Simulation summary

Q: What does DFT (r2SCAN) give for a (100)-oriented surface of tetragonal Sc4Ag2GaAl in P4/mmm?
A: The surface energy is 1.33 J/m².

Q: What does DFT (r2SCAN) give for the (101) surface of TlLaMo2O8 in I-4?
A: The surface energy is 0.50 J/m².

Task: estimate the DFT (r2SCAN) result for a (211)-oriented surface of cubic Eu3GaO in Pm-3m.
Answer: surface energy 0.79 J/m²

Q: What does r2SCAN+rVV10 give for the (106) surface of Mg22SnTe24 in P-42m (remark: may be polar)?
A: The surface energy is 0.49 J/m².

Task: estimate the DFT (r2SCAN) result for a (051)-oriented surface of orthorhombic ThMn2Pt3Sb3 in Imm2.
Answer: surface energy 1.01 J/m²

Q: What does DFT (r2SCAN) give for the (110) surface of FeCoB8 in P2/m?
A: The surface energy is 1.75 J/m².

Task: estimate the DFT (r2SCAN) result for the (011) surface of Tb2Ni2Zn in Immm (no spin).
Answer: surface energy 1.29 J/m²

Q: What does DFT (r2SCAN) give for a (103)-oriented surface of chalcopyrite magnesium germanium arsenide?
A: The surface energy is 0.75 J/m².

Q: What does DFT (r2SCAN) give for a (230)-oriented surface of wurtz-stannite Ag2CdSiS4 (remark: perhaps lowered by a distortion)?
A: The surface energy is 0.29 J/m².

Task: estimate the DFT (PBEsol) result for a (001)-oriented surface of tetragonal Ir3Pt5P3 in I4_1md.
Answer: surface energy 1.48 J/m²

Q: What does r2SCAN+rVV10 give for a (21-31)-oriented surface of hexagonal CsRbPt in P6_3/mmc?
A: The surface energy is 0.37 J/m².

Task: estimate the r2SCAN+rVV10 result for the (0001) surface of Li6Bi7Te14 in R-3.
Answer: surface energy 0.32 J/m²